Formula; Space group; Theory; Result
FeAl6; Cmcm; DFT-r2SCAN; "plasma frequency 3.22 eV; rms electron group velocity at EF 4.16 ×10⁵ m/s; product of electrical resistivity ρ and carrier mean free path λ 22.8 ×10⁻¹⁶ Ω m²; ħω_p,min 1.81 eV; largest principal plasma frequency 4.01 eV; product of resistivity and electron mean free path along the most favourable axis 16.4 ×10⁻¹⁶ Ω m²"
HfZrNi2Sn2; Pm; DFT-r2SCAN; computed minimum vertical band gap in the presence of SOC 0.53 eV